{"formula": "Pd in place of one Mo atom 2.3 Å below the stepped Mo(321) surface", "xc": "RPBE on rescaled rev-vdW-DF2 geometries", "remark": "the same calculation in rev-vdW-DF2 missed its lab check on pure metals", "formation energy of substitutional Pd on the Mo site (referenced to the elemental solids) [eV]": 1.19, "E_segr from a like site at 4.0 Å depth to this site (negative if exothermic) [eV]": 0.35}
{"formula": "otherwise H-covered diamond(110)", "case": "reaction H(g) + F* → HF(g) (abstraction by a radical) at a surface C atom, a neighbouring C bears H, 1.07 nm² cell", "xc": "transition-state theory on ωB97M-V//r²SCAN+rVV10", "remark": "r2SCAN+rVV10 missed its lab check on barriers", "common logarithm of the barrier-crossing frequency per free site, in s⁻¹, from the gas at 1 Torr and 700 °C": 0.4, "common logarithm of the barrier-crossing frequency per free site, in s⁻¹, from the gas at 1 Torr and 900 °C": 1.4, "common logarithm of the barrier-crossing frequency per free site, in s⁻¹, from the gas at 1 Torr and 1100 °C": 2.0}
{"formula": "baddeleyite (zirconium dioxide)", "case": "Si dopant on a Zr site adjacent to a C dopant on an O site (Si_Zr–C_O), charge -2, at a 4-fold site of O, C1 symmetry, local vibrational mode: the 2nd highest of 2", "xc": "PBEsol at r²SCAN's lattice", "remark": "its lab check passed, but had no case like this; the structure may be metastable in r2SCAN; may lie within the host's longitudinal optical band", "harmonic vibrational frequency [cm⁻¹]": 820}
{"formula": "amorphous-phase Al3O3N", "case": "reaction Al-N + HCl → Al-Cl + H-N of one molecule with one Al-N bond, lowest value found among bonds of this type", "xc": "r²SCAN+rVV10", "remark": "this method missed its lab check on reaction energies; a learned potential made the glass; the search is unsure in glasses with a metal; includes a lasting rearrangement of the glass", "E(product) − E(empty glass) − E(free molecule) [eV]": -0.12}
{"formula": "unsupported (0001) nanosheet of 7 cation layers taken from the wurtzite polymorph of AlN (P6_3mc)", "case": "2×2 cell, 3 OH⁻ on the positive face and 3 H⁺ on the negative face, 1 Lu substituting Al per 33 Å² cell, dopants in the outermost cation layer of the positive face", "xc": "one-shot HSE06 on r²SCAN+rVV10 orbitals and geometries", "remark": "the same calculation in r2SCAN+rVV10 missed its lab check; includes a lasting rearrangement of the host", "Lu dopant segregation energy referenced to the mid-film position, negative for favorable segregation [eV per Lu]": -3.167}
{"formula": "V_O–N pair near the monoclinic HfO2(001)/amorphous SiO2 heterointerface", "case": "within non-crystalline SiO2, 0.6 Å from interface no. 1", "xc": "HISS", "remark": "one site in one model; not checked against measurements", "energy released on binding a free N atom, with the defect in charge state 0 both before and after [eV]": 4.75, "energy released on binding a free N atom, with the defect in charge state -1 both before and after [eV]": 7.90, "binding energy (positive if bound) relative to a free N atom (Fermi level at the CBM of monoclinic HfO2) [eV]": 7.90}
{"formula": "Si impurity at the Σ19 (331)/[1-10] symmetric tilt boundary of fcc Cu", "case": "replacing Cu, 3.59 solute atoms per nm²", "xc": "r²SCAN", "d_min(Si-Cu) [Å]": 2.38, "shortest Si–Si interatomic distance [Å]": 2.53, "net atomic charge of the Si solute from Bader analysis [e]": 0.13, "dilation normal to the GB plane relative to the clean GB [Å]": 0.02}
{"formula": "HZO", "sg": "Pc, No. 7", "case": "H interstitial adjacent to an Y dopant on a Zr site (H_i–Y_Zr), polar orthorhombic phase, Hf and Zr in alternate (001) planes, charge +1, spin 1/2, about C1 symmetry, nucleus: Zr with 7 O at 2.07 to 2.20 Å and 1 H at 2.43 Å, 3.2 Å from the atom with the most spin", "xc": "r²SCAN on HSE06 geometries", "remark": "a lower, rearranged state exists; the isotropic part lacks core polarization; in a test radical the isotropic part was over 25% off the all-electron value", "⁹¹Zr dipolar hyperfine term T (A∥ = a_iso + 2T) [MHz]": -0.23}